First-principles data

formula	case	theory	remark	result
Si(100)-(2×1), with one H on each dimer atom, after adsorbing 5.1 HCl per nm²	1.18 nm² cell	r2SCAN+rVV10	a rebuilt layer, which a real surface needn't reach; this method missed its lab check on level shifts	E_VBM − E_vac of the slab -5.83 eV; LUMO level of the slab relative to vacuum -4.16 eV
α-cristobalite SiO2(101) with 4.9 single silanols per nm²	reaction O-TaCl4* + H → O-TaCl3* + HCl (ligand's removal by a hydrogen atom; following O-H* + TaCl5 → O-TaCl4* + HCl; the grafted Ta is bonded to one O and one OH of the surface), 1.63 nm² cell	r2SCAN+rVV10	-	energy of the slab's highest occupied state with respect to vacuum prior to reaction -7.97 eV; vacuum-aligned lowest empty level of the slab before the surface reaction -4.62 eV; outward dipole change Δμ per cell (TS − initial surface) 0.02 e Å